{"formula": "Si(100)-(2×1):H,NH2 (one of each per dimer, NH2 at the same end of every dimer in a row)", "case": "band of the rock of NH2 bonded to Si (2 modes per cell) at the reacting site after the step N-H* + SiMe3(NMe2) → N-SiMe3* + HNMe2, 1.2 nm² cell", "xc": "rev-vdW-DF2", "remark": "the product may have lower forms", "harmonic wavenumber (intensity-weighted mean) [cm-1]": 852}
{"formula": "the reaction SiHSiH* → 2 SiH* on Rh(100)", "xc": "harmonic transition-state theory on rev-vdW-DF2", "remark": "this method missed its lab check on barriers; an adsorbate has partly split", "log10 of the forward rate constant in s⁻¹ (200 °C)": 1.1, "log10 of the forward rate constant in s⁻¹ (300 °C)": 3.2, "log10 of the forward rate constant in s⁻¹ (400 °C)": 4.6}
{"formula": "wurtzite GaN containing 33.3 at.% lutetium relative to total cations", "case": "(0001) film at +3% biaxial strain, one quasi-random Ga32Lu16N48 cell, uniform polarization reversal through the layered hexagonal structure", "xc": "PBEsol", "remark": "not checked against measurements", "switching barrier [meV per formula unit]": 193.9, "energy of the reversed state relative to the start, with the dopants left in place [meV per formula unit]": 1.1, "spontaneous polarization (half the charge switched along c) [μC/cm²]": 95.1}
{"formula": "Ge(111) capped by a monolayer of H, one on each topmost Ge", "case": "etch step Br2(g) → Br (on a further Ge) + Br (on the site's own Ge), with the surface's Ge-Ge and Ge-Ge (the named bond) parted (the first reaction of Br2 near the Ge-Ge back bond of (*Ge)2GeBr2; once the site has reacted with 1 HBr), 1.25 nm² cell", "xc": "r²SCAN+rVV10", "remark": "this method missed its lab check on barriers; a lower path may exist; another bond may react more easily", "activation barrier (from the adsorbed state) [eV]": 0.75, "transition-state energy (relative to the separated reactants) [eV]": 0.27, "reverse barrier [eV]": 0.39}
{"formula": "amorphous In-Ga-Zn oxide (In:Ga:Zn = 2:3:1)", "case": "nearest metal to an H on metal at an O vacancy holding two H (charge 0)", "xc": "r²SCAN ΔSCF", "remark": "not checked against measurements; a learned potential made the glass; some sites include a lasting rearrangement of the glass", "core-level Ga 2p binding-energy shift (relative to its element's mean in the defect-free film, mean over 9 sites where that is Ga) [eV]": -0.20, "core-level Ga 2p binding-energy shift (relative to its element's mean in the defect-free film, lowest of 9 sites where that is Ga) [eV]": -0.57, "core-level Ga 2p binding-energy shift (relative to its element's mean in the defect-free film, highest of 9 sites where that is Ga) [eV]": 0.10, "scatter (1σ) of the core-level Ga 2p binding-energy shift (over 9 sites where that is Ga) [eV]": 0.21, "core-level In 3d binding-energy shift (relative to its element's mean in the defect-free film, mean over 5 sites where that is In) [eV]": 0.02, "core-level In 3d binding-energy shift (relative to its element's mean in the defect-free film, lowest of 5 sites where that is In) [eV]": -0.16}
{"formula": "bare m-HfO2(001) surface", "case": "surface O atom (bonded to 2 Hf, and to Ga of the adsorbate; level with the adsorbate-free surface's top heavy atom) beside intact adsorbed GaEt3, coverage 0.95 per nm²", "xc": "r²SCAN on r²SCAN+rVV10 geometries", "remark": "the surface is metastable, as it has a lower form", "Bader charge of O (ground state) [e]": -1.32, "Bader charge of O (with the core hole, counting its charge) [e]": -0.80}
{"formula": "Mg", "sg": "P63/mmc", "case": "cleavage on the (10-10) plane, cut between atomic planes 1.83 Å apart", "xc": "r2SCAN", "traction (at a rigid opening of 1.05 Å) [GPa]": 7.24, "traction (at a rigid opening of 1.4 Å) [GPa]": 5.46, "traction (at a rigid opening of 1.9 Å) [GPa]": 3.33, "traction (at a rigid opening of 2.6 Å) [GPa]": 1.64, "traction (at a rigid opening of 3.6 Å) [GPa]": 0.57}
{"formula": "diamond (carbon)", "case": "Ni substitutional, charge +1, spin 1/2, about C2v symmetry, nucleus: Ni with 4 C at 1.75 to 1.78 Å, part of the defect and with the most spin", "xc": "r²SCAN on HSE06 geometries", "net spin on the atom (in its Voronoi cell) [electrons]": 0.311}
{"formula": "amorphous multicomponent oxide with In, Ga and Zn cations in a mole ratio of 3:2:1", "case": "In atom (bonded to 6 O; to 7 O without the defect; 2.64 Å from the defect) at an O vacancy (charge 0; the missing O was bonded to 3 In and 1 Ga; nearest metals Ga at 1.6 Å, In at 2.0 Å, In at 2.6 Å, In at 2.6 Å and In at 3.6 Å)", "xc": "r2SCAN", "remark": "such values missed their lab check, which had only other elements; a learned potential made the glass", "quadrupole coupling C_Q of ¹¹⁵In [MHz]": -270, "field-gradient asymmetry η": 0.66}
{"formula": "CH3 adsorbed on Ru(0001) precovered with 1.3 dmbd per nm²", "case": "1.59 nm² cell, dmbd: 2,3-dimethylbutadiene", "xc": "r²SCAN+rVV10//rev-vdW-DF2", "remark": "the same calculation in rev-vdW-DF2 missed its lab check on clean surfaces; the clean surface's cell may differ in width", "change in adsorption energy from the clean surface (positive if weaker) [eV]": 0.16}
{"formula": "W2N", "sg": "I41/amd", "case": "Bi on W's site", "xc": "r2SCAN", "remark": "not checked against measurements; the host's order may not be its lowest; the ideal crystal is unstable in this method", "solution energy (against bulk Bi and bulk W) [eV]": 4.16}
{"formula": "diffusion of rhenium along the Σ3 (112)[1-10] symmetrical tilt grain boundary in body-centered cubic tungsten", "xc": "RPBE", "remark": "the same calculation in r2SCAN missed its lab check", "migration barrier of the pair of substitutional Re and a vacancy on W sites (along [1-10]) [eV]": 1.66, "migration barrier of the pair of substitutional Re and a vacancy on W sites (along [11-1]) [eV]": 1.51}
{"formula": "reaction Sc(MeCp)3* → Sc(cyclo[C(CH2)CHCHCHCH])(MeCp)2* + H* on Al/Sc-terminated Al3Sc(111) precovered with 2.0 (MeCp) per nm²", "case": "2.03 nm² cell", "xc": "rev-vdW-DF2", "remark": "this method missed its lab check on clean surfaces' barriers; the surface itself rearranges", "activation barrier from the adsorbed reactant [eV]": 1.00, "energy of the transition state less that on the clean surface, both relative to the gas [eV]": 0.39}
{"formula": "O vacancy near the SiO2/Si0.75Ge0.25(001) interface, with Si0.75Ge0.25 strained to Si", "case": "2.0 Å into the amorphous SiO2 from interface 1, total charge 0, reaction: Si-Si + HCl → Si-Cl + H-Si", "xc": "HISS", "remark": "one path at one site in one model; may include a change elsewhere in the stack; not checked against measurements", "forward barrier [eV]": 1.14, "reverse barrier [eV]": 2.76, "reaction energy (final less initial state) [eV]": -1.62}
{"formula": "heavily doped InAs (F-43m) with 1.56% substitution of In by Ca ([Ca] = 2.8×10²⁰ cm⁻³)", "case": "periodic array of neutral dopants, at the undoped r2SCAN+rVV10 lattice, no spin-orbit coupling", "xc": "TASK on r²SCAN geometries", "remark": "the same calculation in HSE06 missed its lab check", "rise of the absorption edge [eV]": 0.284, "optical effective mass of the holes [m_e]": 0.504, "unscreened plasma energy [eV]": 0.871}
{"formula": "loss of CF3 from B(CF3)2 to give B(CF3) in the gas phase", "xc": "CCSD(T)//ωB97X-D3(BJ)", "remark": "not checked against measurements", "bond dissociation energy at 0 K [eV]": 3.11}